{"formula": "antipolar o-HfO2 (Pbca) with 6.25% of cation sites occupied by Y and 6.25% by V", "case": "σ = 0, single SQS configuration, Hf28Y2V2O64", "xc": "r2SCAN+rVV10", "remark": "not checked against measurements", "minimum pseudocubic lattice parameter [angstrom]": 4.987, "intermediate pseudocubic lattice constant [angstrom]": 5.049, "long-axis lattice parameter of the pseudocubic cell [angstrom]": 5.211}